Relaxed structures from a DFT study of interstitial B at the Si core of the Frank partial of vacancy type in SiC (P63mc)

They can include metastable forms and reference structures, such as a clean host or a free molecule. Learned potentials proposed many of the starting structures, and made any amorphous part.

The defect in the dipole's cell (BC360Si360, charge +1), relaxed in r2SCAN:
721
Lattice="15.9459 -19.0004 0.0069 16.0182 19.0004 0.1043 0 0 12.3107" pbc="T T T"
C 15.934 -9.074 0.032
Si 19.469 -8.441 0.048
C 14.191 -6.489 0.049
C 21.252 -8.994 0.051
C 19.472 -6.555 0.069
Si 15.975 -5.932 0.065
Si 21.222 -5.882 0.076
C 16.022 -4.061 0.099
C 21.229 -4.022 0.095
C 10.706 -3.707 0.065
Si 17.782 -3.442 0.103
Si 22.96 -3.37 0.103
Si 12.543 -3.336 0.099
C 17.86 -1.568 0.137
C 23.065 -1.511 0.133
Si 16.121 -0.936 0.149
C 8.991 2.867 0.118
C 19.501 3.415 0.135
Si 21.261 3.973 0.125
Si 16.031 4.058 0.142
C 10.691 5.608 0.114
Si 7.121 5.748 0.067
C 21.285 5.835 0.095
C 16.012 5.931 0.117
Si 12.459 6.378 0.115
Si 17.772 6.571 0.108
C 7.129 7.657 0.065
C 12.469 8.259 0.096
C 17.77 8.463 0.088
Si 10.661 8.685 0.087
Si 15.993 9.08 0.089
C 10.662 10.572 0.068
C 12.686 -1.51 0.178
Si 10.976 -0.868 0.23
Si 21.304 -0.937 0.151
C 16.122 0.929 0.178
C 21.295 0.903 0.211
Si 24.603 1.346 0.21
Si 19.539 1.546 0.179
Si 14.385 1.552 0.198
C 14.294 3.412 0.155
Si 10.734 3.748 0.15
C 11.042 0.92 0.288
Si 9.222 1.026 0.396
Si 6.359 0.231 1.224
C 4.497 -0.356 1.349
C 7.997 -3.318 1.408
Si 4.46 -2.305 1.422
Si 0.808 0.326 1.437
C 16.794 -16.751 1.478
C 18.624 -14.199 1.523
C 13.243 -14.035 1.509
Si 15.042 -13.485 1.519
Si 20.412 -13.517 1.549
C 15.046 -11.569 1.546
C 9.736 -11.094 1.524
Si 13.29 -10.819 1.541
C 7.945 -8.387 1.503
Si 11.513 -8.146 1.54
C 6.164 -5.675 1.479
Si 7.969 -5.223 1.464
C 2.631 -2.901 1.451
C 25.384 0.368 1.509
Si 27.281 0.514 1.546
C 6.353 2.287 1.481
Si 2.675 2.88 1.474
C 20.404 -11.587 1.575
Si 18.61 -10.998 1.564
C 18.597 -9.099 1.582
C 13.265 -8.929 1.557
C 23.926 -8.744 1.603
Si 16.827 -8.459 1.577
Si 22.117 -8.312 1.598
C 16.838 -6.57 1.602
C 22.114 -6.444 1.611
C 11.516 -6.265 1.557
Si 18.601 -5.943 1.611
Si 13.334 -5.832 1.59
Si 23.865 -5.731 1.615
C 18.633 -4.069 1.637
C 13.392 -3.983 1.634
C 23.845 -3.916 1.621
Si 15.173 -3.419 1.643
Si 20.378 -3.415 1.642
Si 9.814 -3.01 1.607
Si 25.49 -2.987 1.612
C 29.117 -2.93 1.581
Si 24.209 -1.135 1.59
C 30.918 -0.303 1.558
C 27.388 2.518 1.586
Si 29.211 3.032 1.591
Si 8.041 3.31 1.631
Si 23.885 3.831 1.621
C 8.033 5.221 1.618
C 23.94 5.662 1.611
C 18.646 5.928 1.648
Si 25.764 6.014 1.614
Si 9.779 6.1 1.645
Si 20.42 6.502 1.635
C 9.8 7.985 1.628
Si 7.984 8.375 1.606
C 15.124 8.426 1.632
C 20.422 8.385 1.619
Si 23.996 8.725 1.613
Si 13.33 8.945 1.631
Si 18.658 9.076 1.623
C 13.319 10.848 1.611
C 18.643 10.975 1.607
Si 11.51 11.304 1.604
Si 22.202 11.416 1.604
Si 16.86 11.634 1.606
C 11.492 13.231 1.591
C 16.843 13.556 1.589
Si 13.223 14.092 1.589
Si 18.641 14.174 1.581
Si 14.986 16.757 1.567
C 15.269 -1.555 1.686
C 20.461 -1.552 1.682
Si 13.542 -0.915 1.715
Si 18.709 -0.942 1.683
C 13.565 0.927 1.746
C 18.705 0.924 1.716
Si 16.96 1.563 1.71
C 11.68 3.324 1.701
C 16.9 3.438 1.682
C 22.108 3.355 1.67
Si 13.41 3.992 1.689
Si 18.645 4.054 1.673
C 13.373 5.844 1.658
Si 15.126 6.539 1.652
C 9.946 -1.178 1.797
Si 11.826 1.509 1.801
Si 22.198 1.507 1.783
C 8.762 -0.068 2.045
C 7.283 -0.56 2.612
Si 7.18 -2.51 2.902
Si 3.575 0.306 2.923
Si 24.533 1.248 2.929
C 14.057 -16.691 3.02
Si 15.889 -16.095 3.023
Si 8.846 -7.848 3.043
C 8.83 -5.95 3.021
Si 5.313 -4.947 3.01
C 5.346 -3.003 2.971
C 1.73 -0.324 2.965
C 3.594 2.238 3.004
Si 5.411 2.909 3.029
C 15.921 -14.171 3.053
Si 17.72 -13.555 3.066
Si 12.39 -13.296 3.052
C 17.72 -11.637 3.096
C 12.386 -11.385 3.074
Si 15.945 -10.969 3.09
Si 21.266 -10.887 3.123
Si 10.641 -10.565 3.066
C 15.934 -9.075 3.11
C 21.252 -8.999 3.131
C 10.6 -8.677 3.074
Si 14.177 -8.366 3.103
Si 19.471 -8.439 3.127
Si 24.801 -8.047 3.147
C 14.191 -6.489 3.127
C 19.476 -6.55 3.147
C 24.804 -6.177 3.149
Si 15.975 -5.932 3.143
Si 10.658 -5.571 3.095
Si 26.522 -5.267 3.145
C 10.705 -3.707 3.143
C 26.496 -3.331 3.141
Si 28.175 -2.335 3.121
C 23.146 -1.433 3.138
C 28.115 -0.273 3.087
Si 29.997 0.356 3.101
C 24.705 3.079 3.123
Si 26.56 3.324 3.133
C 5.388 4.873 3.081
C 26.606 5.244 3.146
Si 7.122 5.747 3.144
C 7.13 7.656 3.143
C 10.667 10.566 3.146
C 21.304 10.847 3.144
C 15.976 10.983 3.149
Si 14.177 11.554 3.147
Si 19.539 11.587 3.143
C 14.148 13.497 3.131
C 19.529 13.507 3.124
Si 15.932 14.188 3.126
C 15.909 16.118 3.108
Si 17.735 16.752 3.093
Si 21.23 -5.874 3.152
C 16.021 -4.061 3.176
C 21.245 -4.006 3.169
Si 17.781 -3.441 3.181
Si 12.542 -3.336 3.176
Si 22.984 -3.334 3.152
C 17.857 -1.567 3.214
Si 16.119 -0.936 3.226
Si 21.35 -0.919 3.212
C 16.125 0.93 3.25
C 8.99 2.867 3.196
C 14.295 3.412 3.231
C 19.498 3.42 3.214
Si 10.734 3.748 3.228
Si 21.252 3.987 3.207
Si 16.032 4.058 3.218
C 10.691 5.608 3.191
C 21.281 5.848 3.177
C 16.013 5.931 3.193
Si 23.075 6.34 3.151
Si 12.46 6.377 3.193
Si 17.772 6.571 3.184
C 23.078 8.209 3.152
C 12.471 8.256 3.173
C 17.771 8.463 3.165
Si 10.663 8.683 3.165
Si 21.322 8.958 3.156
Si 15.993 9.08 3.166
C 12.685 -1.511 3.255
Si 10.975 -0.868 3.307
C 21.303 0.915 3.308
Si 14.387 1.552 3.272
Si 19.551 1.551 3.26
C 11.04 0.92 3.365
Si 9.221 1.026 3.473
Si 6.359 0.231 4.303
C 4.498 -0.357 4.428
Si 7.969 -5.224 4.542
C 7.997 -3.318 4.486
C 2.631 -2.901 4.529
Si 4.46 -2.305 4.5
Si 0.805 0.325 4.516
C 25.294 0.434 4.465
C 16.793 -16.752 4.556
C 18.623 -14.2 4.601
C 13.239 -14.039 4.586
Si 15.038 -13.488 4.596
Si 20.412 -13.518 4.628
C 15.044 -11.571 4.623
C 9.733 -11.099 4.6
Si 18.61 -10.998 4.641
Si 13.288 -10.823 4.618
C 13.264 -8.932 4.634
C 7.945 -8.386 4.582
Si 11.513 -8.146 4.619
C 11.516 -6.265 4.635
C 6.164 -5.675 4.557
Si 24.223 -1.115 4.643
C 30.914 -0.306 4.638
Si 27.22 0.524 4.594
C 6.354 2.286 4.559
Si 2.674 2.879 4.552
Si 14.982 16.755 4.647
C 20.404 -11.589 4.653
C 18.597 -9.098 4.659
C 23.925 -8.749 4.683
Si 16.828 -8.459 4.655
Si 22.118 -8.311 4.675
C 16.839 -6.569 4.679
C 22.116 -6.442 4.687
Si 18.603 -5.941 4.688
Si 13.334 -5.832 4.668
Si 23.864 -5.721 4.685
C 18.637 -4.067 4.712
C 13.39 -3.983 4.711
C 23.843 -3.9 4.686
Si 15.172 -3.419 4.719
Si 20.385 -3.41 4.712
Si 9.814 -3.01 4.685
Si 25.495 -2.982 4.683
C 29.116 -2.934 4.662
C 20.478 -1.546 4.74
C 27.377 2.516 4.659
Si 29.201 3.027 4.667
Si 8.041 3.31 4.709
Si 23.877 3.804 4.67
Si 18.64 4.056 4.75
C 8.033 5.221 4.696
C 23.936 5.647 4.675
C 13.374 5.844 4.736
C 18.643 5.931 4.726
Si 25.758 6.005 4.688
Si 9.78 6.099 4.723
Si 15.127 6.538 4.729
Si 20.415 6.51 4.713
C 9.8 7.985 4.706
Si 7.984 8.372 4.685
C 15.126 8.425 4.709
C 20.419 8.39 4.697
Si 23.996 8.728 4.692
Si 13.332 8.943 4.708
Si 18.656 9.078 4.701
C 13.321 10.845 4.689
C 18.642 10.976 4.685
Si 11.513 11.3 4.685
Si 22.202 11.416 4.682
Si 16.859 11.634 4.685
C 11.497 13.219 4.677
C 16.842 13.557 4.668
Si 13.222 14.089 4.67
Si 18.641 14.174 4.659
C 15.264 -1.555 4.761
Si 13.54 -0.914 4.791
Si 18.718 -0.94 4.75
C 13.564 0.928 4.82
C 18.699 0.926 4.789
Si 16.956 1.563 4.785
C 11.68 3.324 4.778
C 16.896 3.439 4.759
C 22.093 3.358 4.75
Si 13.41 3.992 4.766
C 9.947 -1.178 4.875
Si 11.825 1.509 4.877
Si 22.169 1.512 4.903
C 8.763 -0.068 5.122
C 7.283 -0.56 5.69
Si 24.481 1.27 5.899
C 5.347 -3.004 6.049
Si 7.181 -2.51 5.98
C 1.728 -0.324 6.043
Si 3.574 0.306 6.001
C 14.05 -16.692 6.096
Si 15.884 -16.097 6.1
C 15.919 -14.173 6.13
Si 17.719 -13.556 6.143
Si 12.387 -13.298 6.129
Si 10.639 -10.568 6.142
Si 8.846 -7.849 6.122
C 8.83 -5.95 6.099
Si 5.313 -4.947 6.088
C 3.593 2.238 6.082
Si 5.41 2.909 6.107
C 17.719 -11.638 6.173
C 12.385 -11.386 6.152
Si 15.944 -10.97 6.167
Si 21.266 -10.887 6.201
C 15.934 -9.075 6.187
C 21.252 -8.998 6.208
C 10.6 -8.679 6.151
Si 14.176 -8.367 6.179
Si 19.471 -8.438 6.204
Si 24.8 -8.044 6.222
C 14.191 -6.489 6.204
C 19.476 -6.55 6.224
C 24.801 -6.173 6.222
Si 15.975 -5.932 6.22
Si 21.229 -5.873 6.227
Si 10.658 -5.571 6.173
Si 26.52 -5.265 6.222
C 21.243 -4.006 6.243
C 10.705 -3.707 6.221
Si 22.979 -3.328 6.216
C 26.49 -3.33 6.221
Si 28.164 -2.33 6.196
C 23.135 -1.429 6.196
C 28.077 -0.271 6.151
Si 29.978 0.357 6.171
C 24.698 3.086 6.181
Si 26.549 3.322 6.202
C 5.388 4.872 6.159
C 26.604 5.243 6.222
Si 7.121 5.747 6.222
Si 23.075 6.332 6.222
C 7.129 7.656 6.222
C 23.079 8.204 6.228
C 17.77 8.464 6.244
Si 10.663 8.683 6.243
Si 21.322 8.956 6.234
Si 15.993 9.08 6.245
C 10.666 10.568 6.226
C 21.304 10.846 6.223
C 15.975 10.983 6.227
Si 14.176 11.555 6.225
Si 19.539 11.587 6.221
C 14.147 13.498 6.212
C 19.529 13.506 6.201
Si 15.932 14.189 6.205
C 15.907 16.118 6.187
Si 17.734 16.751 6.171
C 16.02 -4.062 6.252
Si 17.78 -3.442 6.254
Si 12.543 -3.335 6.254
C 17.853 -1.568 6.28
C 12.686 -1.51 6.333
Si 16.116 -0.935 6.298
Si 21.338 -0.922 6.281
C 16.116 0.93 6.322
Si 14.382 1.552 6.347
Si 19.524 1.551 6.339
C 8.991 2.867 6.274
C 14.293 3.412 6.309
C 19.489 3.421 6.293
Si 10.735 3.748 6.306
Si 21.242 3.995 6.281
Si 16.03 4.059 6.295
C 10.691 5.608 6.27
C 16.012 5.932 6.271
C 21.277 5.852 6.254
Si 12.46 6.377 6.271
Si 17.771 6.573 6.262
C 12.471 8.257 6.251
Si 10.976 -0.868 6.385
C 11.042 0.92 6.443
C 21.264 0.91 6.397
Si 9.222 1.026 6.551
Si 6.359 0.231 7.38
C 4.498 -0.357 7.505
C 25.255 0.435 7.451
C 16.791 -16.752 7.632
C 6.164 -5.675 7.635
Si 7.969 -5.224 7.62
C 7.997 -3.318 7.563
C 2.631 -2.902 7.606
Si 4.46 -2.305 7.578
Si 0.801 0.326 7.591
C 6.354 2.286 7.636
Si 2.673 2.879 7.629
C 18.623 -14.2 7.678
C 13.236 -14.04 7.663
Si 15.037 -13.488 7.673
Si 20.412 -13.518 7.705
C 15.043 -11.571 7.701
C 20.404 -11.587 7.731
C 9.733 -11.101 7.677
Si 18.61 -10.998 7.718
Si 13.288 -10.823 7.695
C 18.597 -9.098 7.736
C 13.264 -8.932 7.711
Si 16.827 -8.459 7.732
C 7.945 -8.389 7.66
Si 11.513 -8.147 7.696
C 11.516 -6.266 7.712
Si 13.334 -5.832 7.745
C 29.109 -2.926 7.741
Si 24.203 -1.111 7.7
C 30.903 -0.304 7.711
Si 27.19 0.53 7.66
C 27.369 2.514 7.732
Si 29.196 3.026 7.742
Si 23.875 3.806 7.733
C 16.843 13.556 7.745
Si 13.22 14.095 7.749
Si 18.641 14.174 7.737
Si 14.978 16.757 7.724
C 23.925 -8.744 7.761
Si 22.117 -8.309 7.751
C 16.837 -6.57 7.756
C 22.114 -6.44 7.764
Si 18.6 -5.943 7.764
Si 23.861 -5.719 7.755
C 18.631 -4.071 7.788
C 13.392 -3.983 7.788
C 23.838 -3.9 7.754
Si 15.173 -3.419 7.797
Si 20.374 -3.417 7.781
Si 9.815 -3.01 7.763
Si 25.482 -2.971 7.755
C 15.269 -1.554 7.839
C 20.447 -1.558 7.797
Si 18.697 -0.941 7.819
Si 8.041 3.31 7.787
C 16.892 3.44 7.837
C 22.088 3.363 7.82
Si 13.409 3.992 7.845
Si 18.636 4.058 7.828
C 8.033 5.221 7.774
C 23.936 5.645 7.751
C 13.373 5.844 7.814
C 18.642 5.932 7.805
Si 25.759 6.003 7.764
Si 9.78 6.1 7.801
Si 15.126 6.539 7.808
Si 20.416 6.507 7.794
C 9.799 7.985 7.784
Si 7.984 8.375 7.763
C 15.124 8.426 7.788
C 20.421 8.388 7.777
Si 23.996 8.722 7.769
Si 13.33 8.945 7.786
Si 18.657 9.077 7.779
C 13.318 10.848 7.767
C 18.643 10.975 7.763
Si 11.51 11.306 7.765
Si 22.203 11.415 7.76
Si 16.86 11.634 7.762
C 11.491 13.232 7.761
Si 13.542 -0.914 7.869
C 13.565 0.928 7.9
C 18.666 0.924 7.859
Si 16.937 1.563 7.859
C 11.68 3.324 7.856
C 9.948 -1.178 7.953
Si 11.825 1.509 7.956
Si 22.125 1.519 7.96
C 8.764 -0.067 8.2
C 7.284 -0.559 8.768
Si 24.43 1.286 8.849
C 5.347 -3.004 9.127
Si 7.181 -2.51 9.057
C 1.727 -0.324 9.118
Si 3.574 0.306 9.077
C 14.05 -16.687 9.172
Si 15.886 -16.094 9.177
C 15.92 -14.171 9.207
Si 17.72 -13.555 9.22
Si 12.388 -13.296 9.206
C 17.72 -11.637 9.25
C 12.385 -11.384 9.23
Si 15.945 -10.969 9.244
Si 10.639 -10.57 9.22
C 10.6 -8.68 9.229
Si 8.847 -7.849 9.198
C 8.831 -5.951 9.176
Si 5.314 -4.947 9.166
C 23.063 -1.459 9.233
C 28.066 -0.257 9.234
Si 29.978 0.363 9.247
C 3.593 2.238 9.159
Si 5.41 2.909 9.184
C 24.708 3.077 9.247
C 5.388 4.873 9.236
Si 17.734 16.752 9.247
Si 21.266 -10.885 9.279
C 15.934 -9.075 9.264
C 21.252 -8.994 9.287
Si 14.177 -8.366 9.256
Si 19.47 -8.439 9.281
Si 24.797 -8.037 9.302
C 19.473 -6.551 9.302
C 14.191 -6.489 9.281
C 24.795 -6.157 9.302
Si 15.975 -5.932 9.298
Si 21.224 -5.875 9.303
Si 10.658 -5.571 9.251
Si 26.512 -5.253 9.305
C 16.021 -4.061 9.331
C 21.232 -4.011 9.318
C 10.706 -3.707 9.298
Si 17.781 -3.442 9.333
Si 12.544 -3.335 9.332
Si 22.959 -3.338 9.272
C 26.471 -3.288 9.306
Si 28.165 -2.312 9.276
Si 21.283 -0.935 9.332
Si 26.553 3.324 9.272
C 26.605 5.243 9.3
C 10.691 5.608 9.347
Si 7.121 5.748 9.3
C 21.28 5.842 9.337
C 16.012 5.932 9.35
Si 23.08 6.32 9.305
Si 12.459 6.378 9.349
Si 17.771 6.572 9.342
C 7.129 7.657 9.299
C 23.081 8.195 9.308
C 12.469 8.259 9.329
C 17.77 8.463 9.322
Si 10.66 8.686 9.321
Si 21.324 8.953 9.313
Si 15.993 9.08 9.323
C 10.662 10.572 9.303
C 21.306 10.844 9.301
C 15.975 10.984 9.305
Si 14.176 11.556 9.302
Si 19.54 11.586 9.299
C 14.149 13.499 9.287
C 19.53 13.506 9.279
Si 15.933 14.189 9.281
C 15.907 16.119 9.262
C 17.858 -1.568 9.364
C 12.687 -1.51 9.411
Si 16.119 -0.935 9.38
C 16.117 0.93 9.407
C 21.203 0.898 9.429
Si 14.382 1.552 9.429
Si 19.489 1.55 9.4
C 8.991 2.867 9.351
C 14.293 3.412 9.388
C 19.489 3.42 9.369
Si 10.735 3.748 9.384
Si 21.248 3.985 9.357
Si 16.03 4.059 9.375
Si 10.977 -0.868 9.463
C 11.042 0.92 9.521
Si 9.222 1.026 9.629
Si 6.359 0.231 10.457
C 7.997 -3.318 10.641
C 4.497 -0.356 10.582
B 25.25 0.532 10.565
C 16.793 -16.75 10.709
C 13.245 -14.028 10.742
C 7.945 -8.389 10.737
C 6.165 -5.675 10.712
Si 7.969 -5.224 10.697
C 2.631 -2.901 10.683
Si 4.46 -2.305 10.655
Si 0.804 0.327 10.666
C 6.354 2.287 10.714
Si 2.674 2.88 10.706
C 18.624 -14.199 10.756
Si 15.044 -13.482 10.751
Si 20.412 -13.517 10.782
C 15.047 -11.567 10.778
C 20.404 -11.587 10.808
C 9.731 -11.104 10.755
Si 18.609 -10.998 10.796
Si 13.291 -10.819 10.771
C 18.596 -9.099 10.814
C 13.265 -8.929 10.788
C 23.925 -8.742 10.837
Si 16.827 -8.459 10.809
Si 22.12 -8.302 10.829
Si 11.513 -8.146 10.773
C 16.837 -6.57 10.834
C 22.119 -6.425 10.842
C 11.516 -6.265 10.79
Si 18.6 -5.943 10.843
Si 13.335 -5.832 10.823
Si 23.868 -5.693 10.837
C 23.84 -3.839 10.839
Si 9.815 -3.01 10.84
Si 25.492 -2.92 10.84
C 29.113 -2.925 10.814
Si 23.898 -1.134 10.835
C 30.909 -0.302 10.785
Si 27.259 0.574 10.789
C 27.385 2.555 10.817
Si 29.213 3.043 10.821
Si 23.893 3.761 10.821
C 23.94 5.615 10.836
Si 25.76 6 10.842
Si 7.983 8.376 10.84
Si 23.997 8.722 10.846
C 13.318 10.848 10.844
C 18.643 10.975 10.841
Si 11.511 11.306 10.839
Si 22.203 11.415 10.837
Si 16.86 11.634 10.84
C 11.494 13.23 10.83
C 16.843 13.557 10.822
Si 13.222 14.095 10.823
Si 18.642 14.174 10.814
Si 14.982 16.759 10.799
C 18.633 -4.069 10.868
C 13.392 -3.983 10.866
Si 15.174 -3.419 10.875
Si 20.379 -3.419 10.869
C 15.27 -1.554 10.919
C 20.467 -1.555 10.898
Si 13.543 -0.914 10.948
Si 18.707 -0.943 10.908
C 18.683 0.924 10.95
Si 22.068 1.468 10.945
Si 16.946 1.562 10.946
Si 8.041 3.31 10.864
C 11.68 3.324 10.934
C 22.11 3.312 10.893
C 16.895 3.438 10.916
Si 13.409 3.993 10.923
Si 18.64 4.055 10.908
C 8.033 5.221 10.851
C 13.373 5.845 10.892
C 18.644 5.929 10.883
Si 9.779 6.1 10.878
Si 15.126 6.539 10.886
Si 20.418 6.504 10.872
C 9.798 7.986 10.862
C 15.124 8.426 10.865
C 20.42 8.386 10.854
Si 13.33 8.945 10.864
Si 18.657 9.077 10.857
C 9.948 -1.178 11.031
C 13.566 0.928 10.98
Si 11.826 1.509 11.035
C 23.796 0.745 11.052
C 8.764 -0.068 11.278
C 7.283 -0.559 11.845
Si 7.181 -2.51 12.135
Si 5.314 -4.947 12.243
C 5.347 -3.003 12.204
C 1.728 -0.323 12.195
Si 3.575 0.307 12.155
C 3.594 2.239 12.236
C 14.058 -16.686 12.251
Si 15.89 -16.092 12.255
C 15.922 -14.169 12.286
Si 17.721 -13.554 12.299
Si 12.399 -13.285 12.285
C 17.72 -11.636 12.328
C 12.39 -11.378 12.307
Si 15.946 -10.968 12.323
Si 10.641 -10.567 12.296
C 10.6 -8.678 12.305
Si 14.177 -8.366 12.335
Si 8.847 -7.849 12.275
C 8.831 -5.95 12.254
Si 10.658 -5.571 12.328
C 28.12 -0.26 12.321
Si 30.002 0.362 12.33
Si 5.411 2.909 12.261
C 5.388 4.873 12.314
C 15.909 16.119 12.339
Si 17.735 16.752 12.325
Si 21.266 -10.885 12.355
Si 24.797 -8.037 12.374
C 24.796 -6.158 12.373
Si 26.515 -5.256 12.37
C 26.48 -3.289 12.365
Si 28.18 -2.318 12.352
C 24.732 3.134 12.396
Si 26.585 3.358 12.371
C 26.618 5.263 12.382
Si 23.081 6.323 12.38
C 23.081 8.197 12.383
Si 21.324 8.954 12.389
C 21.306 10.844 12.378
C 15.975 10.983 12.382
Si 14.177 11.556 12.379
Si 19.54 11.586 12.376
C 14.149 13.499 12.363
C 19.529 13.506 12.357
Si 15.933 14.189 12.358
